Computed values

CaTiV2O8 in I-4m2 by DFT-PBEsol (remark: without LO-TO splitting) => highest Γ-point phonon frequency 919 cm-1